SevenNet-l3i5 (machine-learned potential) run on cubic Pb₂HfSnO₆ [No. 225] finished: cell volume per atom = 14 Å³/atom